Task: estimate the DFT-r2SCAN result for Zr on Y's site next to interstitial O in cubic Y2O3 (Ia-3) (charge -2, C1 symmetry).
Answer: bond length r(O–Zr) in the defect centre 2.063 Å and net μ_spin 1 μ_B